First-principles data

- Sr4Zn3HgO8 [R-3m]: DFT-LDA electron effective mass m* 0.51 m_e
- TiV3O8 [Pm], neutral V vacancy (site 1 of 3), 24-atom cell: HSE06 hybrid DFT calculated largest energy gap near the Fermi level 1.670 eV, calculated E_LUMO − E_HOMO 1.525 eV, M_tot per cell 1 Bohr magnetons, maximum site-projected spin moment 0.469 Bohr magnetons
- Hf2TiVO8 [Pmmm], neutral V-on-Hf antisite (site 2 of 2), 36-atom cell, from the pure elements: HSE06 hybrid DFT (remark: doubtful: it includes the strain energy of another functional's geometry) formation energy E_f 3.41 eV
- ordered Hf0.875Ti0.125C [C2/m, No. 12]: r2SCAN+SOC (remark: doubtful: it includes the strain energy of another functional's geometry) formation energy -1.11 eV atom⁻¹
- ordered In0.125Al0.875P0.125As0.875 [Cm, No. 8], neutral As vacancy (V_As) (site 1 of 5), 32-atom cell: r2SCAN meta-GGA calculated largest energy gap near the Fermi level 0.310 eV, calculated E_LUMO − E_HOMO 0.000 eV
- Y4O3 [Fmmm, No. 69]: optB88-vdW calculated band gap E_g 0.00 eV
- Fe3Ni4Ga [I4/mmm, No. 139], neutral antisite Ga on the Fe sublattice (Ga_Fe) (next to 4 Ga and 8 Ni), 32-atom cell, from the pure elements: r2SCAN meta-GGA formation energy E_f -0.12 eV
- Pb7S3Se3Te [P1, No. 1], Ga substitutional on Pb (Ga_Pb) (site 2 of 7), 1 in 14: DFT (PBEsol) energy of substitution 0.86 eV
- Co6Zn2CdSi3 [Cmmm, No. 65]: DFT-LDA D(E) averaged from about 0.4 eV below to about 0.4 eV above E_F 0.559 states/eV per atom
- RbCl3 [P-1], (100) surface, 22.0 Å film: HSE12s (remark: doubtful: the run may have ended in a false, metastable or unconverged electronic or spin state) EA 4.23 eV
- Fr4AuBr3 [Cmmm], Ag substituting for Au, 1 in 4: r2SCAN meta-GGA energy of substitution 0.95 eV
- CsPbInBr6 [P312, No. 149]: r2SCAN meta-GGA electron effective mass m* 1.06 m_e
- Ga4NAs2Sb [I-42m, No. 121], (100)-oriented surface, 13.8 Å film: r2SCAN meta-GGA average distance from each atom to its closest neighbor 2.201 Å, z_max − z_min of the slab's atomic positions 11.89 Å, shortest nearest-neighbor distance 1.973 Å
- CdGa2GeO6 [C2/c, No. 15]: vdW-DF2 electron effective mass m* 0.27 m_e
- Sr2YSbO6 [P21/c], (010) surface, 11.7 Å film: rev-vdW-DF2 (remark: doubtful: it includes the strain energy of another functional's geometry) surface energy γ 1.43 J/m2
- Mn3Ga2Al [Cmmm, No. 65], (100)-oriented surface, 7.6 Å film: DFT (PBEsol) (remark: doubtful) D(E) averaged from about 0.2 eV below to about 0.2 eV above E_F 0.708 states/eV per atom, spin polarisation near the Fermi level 4.65 %
- CaAg2GeF8 [Cmmm], (010) surface, 7.6 Å film: MS-B86bl calculated E_g (direct) 2.436 eV
- Mg3HfIn4 [C2/m, No. 12], Cd substitutional on Mg (Cd_Mg) (next to 4 Hf and 8 In), 1 in 12: MACE-MPA-0 (machine-learned potential) energy of substitution 0.25 eV
- trinickel carbide [P6322, No. 182], (11-20)-oriented surface, 9.0 Å film: DFT (PBEsol) D(E) averaged from about 0.2 eV below to about 0.2 eV above E_F 0.730 states/eV per atom
- ordered Ga0.5Al0.5P0.75As0.25 [Pm, No. 6], neutral Al vacancy (V_Al) (next to 2 As and 2 P), 32-atom cell, from the pure elements: DFT (PBEsol) formation energy E_f 4.10 eV
- ordered AlP0.4As0.6 [C2, No. 5], (100)-oriented surface, 13.3 Å film: DFT-LDA ionization potential 5.04 eV
- WRuNi2 [I-4m2, No. 119], (100)-oriented surface, 3.7 Å film: DFT (PBEsol) D(E) averaged from about 0.2 eV below to about 0.2 eV above E_F 1.342 states/eV per atom
- RuPt [R-3m], neutral Pt vacancy, 32-atom cell: OFR2 D(E) averaged from about 0.4 eV below to about 0.4 eV above E_F 1.285 states/eV per atom
- Ba2YB2O6Cl [P21/m, No. 11], neutral Ba vacancy (V_Ba) (15-fold site), 48-atom cell: DD-r2SCANH calculated largest energy gap near the Fermi level 4.582 eV, calculated E_LUMO − E_HOMO 1.046 eV, M_tot per cell 0.000 Bohr magnetons, maximum site-projected spin moment 0.480 Bohr magnetons